Computed values

[transition-state theory on ωB97M-V//r²SCAN+rVV10] methylated amorphous SiO2 with 2.8 Si-CH3/nm² and 1.4 OH/nm² (model of SiOCH), bis(ethylcyclopentadienyl)ruthenium adsorbed on a full inhibitor layer of (tert-butyl)(dimethylamino)dimethylsilane (bound by SiMe2(tBu)(NMe2) + H* → SiC6H15* + C2H7N; 0.7 per nm²), 1.45 nm² cell, gas at 10 Pa (remark: not checked against measurements; one patch of a glass that a learned potential made; the slab may have a lower form; with estimated vibrations): log10 of the equilibrium fractional coverage of the molecular (non-dissociated) precursor state at 250 °C, ignoring its reactions = -6.3